Crystal	Space group	Method	E_form [eV atom⁻¹]	observed
CuLiS₃Si	P4₂/mnm, no. 136	r2SCAN+rVV10	-0.72	-
C₄Hf₃NSc₂	R3̄m, no. 166	r²SCAN	-1.15	-
BiIrLa₁₂Mg₆O₃₆Pt₄	P1̄, no. 2	HSEsol	-2.68	-
MgSc5N6	C2/m	r²SCAN	-1.86	-
CaGeIr	P4/nmm, no. 129	r²SCAN	-0.73	-
O₂Si	R3̄m, no. 166	r²SCAN	-2.99	O2Si (alpha quartz, P3121): formation enthalpy = -910.94 kJ/mol
Cu2GaS3	Cc	r²SCAN	-0.57	-
K₂Pb₂Te₃	C2/c, no. 15	r2SCAN+rVV10	-0.78	-